compound, system, theory, remark, result
"Sb_6 cluster on α-cristobalite SiO2(101) (2.4 OSiMe3/nm², 2.4 OH/nm²)", "putative global minimum, unreacted with the surface", rev-vdW-DF2, the same calculation in r2SCAN+rVV10 missed its lab check; an atom lies within the surface; may include a change of the surface itself; includes the cost of raising sunken adatoms to the surface, "binding energy per atom relative to isolated adatoms (positive = bound) 2.23 eV; binding energy of one atom to the rest of the adsorbed cluster, relative to an isolated adatom (positive if bound) 2.67 eV"
Nb_2 cluster on monolayer MoTe2, "putative global minimum, unreacted with the surface", HSE06+D3(BJ)//r²SCAN+rVV10, the same calculation in r2SCAN+rVV10 missed its lab check; rests on an intact structure that is metastable against reacting with the surface; the flat form isn't level, "binding energy per atom relative to isolated adatoms (positive = bound) 0.66 eV; binding energy of one atom to the rest of the adsorbed cluster, relative to an isolated adatom (positive if bound) 1.33 eV; cohesive energy per atom of the adsorbed cluster, including its bonding to the surface, vs. free atoms (positive = bound) 3.14 eV"